Crystal  Symmetry  System  Functional  Remark  Result
PdNi7Ge4Si4  Pm  +2.25% biaxial strain in the (001) plane, other dimensions held  GGA-PBE  -  mean distance to the nearest neighbour 2.364 Å; shortest distance from Si to its first shell of neighbours 2.311 Å; longest distance from Si to its first shell of neighbours 2.724 Å
MgSn3O4  P4mm, tetragonal  -  HSE06@PBE  -  calculated band gap 1.71 eV
K8Te3Se  Pm-3m, cubic  -  PBE+D3(BJ)  -  volume 42.2 Å³/atom
Mn3Al  Pm-3n, cubic  -  GGA-PBEsol  -  density of states within about 0.2 eV of the Fermi level 1.391 states/eV per atom; spin polarisation near the Fermi level 17.41 %; largest spin moment on one atom 0.171 μB
BeLu2P2S  P-6m2  -  WC  -  calculated band gap 0.80 eV
La2FeAlO6  P4/mmm, tetragonal  -  GGA-PBEsol  -  lattice constant a 3.773 Å; lattice constant c 7.614 Å; density 6.995 g/cm³; mean distance to the nearest neighbour 2.041 Å
FePSe3  R-3, rhombohedral  at 6 GPa  PBE+D3(BJ)  doubtful  change in volume -9.953 %
W3O5Se4  Amm2, orthorhombic  -  GGA-PBE  doubtful: it includes the strain energy of another functional's geometry  formation energy -1.06 eV/atom
SiGe  P-3m1, trigonal  -  GFN1-xTB (tight binding)  -  bulk modulus 78 GPa
B3P2N  -  sheet  RPBE  -  mean in-plane Young's modulus of the sheet 159.8 N/m
BaPbSn2O6  Amm2, orthorhombic  biaxially strained by +3% in the (001) plane  GGA-PBE  doubtful: the gap is so narrow that the bands may be inverted  mean electron effective mass 0.21 m_e
MgZnO2  Pmc21  -2% uniaxial strain along [100]  PET-OMat-S+D3(BJ) (machine-learned potential)  without LO-TO splitting  highest zone-center phonon frequency 556 cm-1